Simulation summary

Task: estimate the GGA-PBEsol result for Ba1 O9 Sn3 Sr2 (P4/mmm) (+1.6% axial strain in the [110] direction).
Answer: energy relative to the unstrained cell 2.315 meV/atom and uniaxial stress, positive in tension 3.592 GPa

Q: What does GGA-PBE give for HfZr3N4 (P4/mmm) (+2.4% biaxial strain in the (001) plane, other dimensions held) (remark: doubtful)?
A: The energy relative to the unstrained cell is 24.43 meV/atom.

Q: What does PET-MAD-S 1.6 (machine-learned potential) give for Ag2CuSn (P21/m) (+3% biaxial strain in the (001) plane)?
A: The energy relative to the unstrained cell is 5.445 meV/atom and the mean in-plane stress, positive in tension is 1.688 GPa.

Q: What does r²SCAN give for C4 Hf1 Mo1 Si2 (P3m1) ((0001) biaxial strain, ε = -2%)?
A: The energy relative to the unstrained cell is 13.07 meV/atom and the mean in-plane stress, positive in tension is -8.648 GPa.

Task: estimate the PET-MAD-S 1.6 (machine-learned potential) result for WZ aluminum arsenide (-3.6% axial strain in the [11-20] direction).
Answer: energy relative to the unstrained cell 10.70 meV/atom and uniaxial stress, positive in tension -4.254 GPa

Task: estimate the GGA-PBEsol result for In3GaN3As (P3m1) (+1% biaxial strain in the (11-20) plane).
Answer: energy relative to the unstrained cell 0.841 meV/atom and mean in-plane stress, positive in tension 1.333 GPa

Task: estimate the GGA-PBE result for a two-dimensional structure of Mo1 S1 Se1 (uniaxial strain of -0.75% in the sheet plane, transverse to the shortest primitive vector).
Answer: energy relative to the unstrained cell 0.647 meV/atom and uniaxial stress, positive in tension -0.868 N/m

Q: What does PET-OMat-S+D3(BJ) (machine-learned potential) give for ordered CdSe0.25Te0.75 (Pmm2) (-4.5% biaxial (100) strain at constant perpendicular cell length)?
A: The energy relative to the unstrained cell is 42.82 meV/atom and the mean in-plane stress, positive in tension is -5.062 GPa.